Computed values

At the DFT-r2SCAN level, Mg16O15 (Pmmm) shows a bulk modulus of 79 GPa.
According to DFT-r2SCAN, MgV10Cu7 (Amm2) has a bulk modulus of 142 GPa.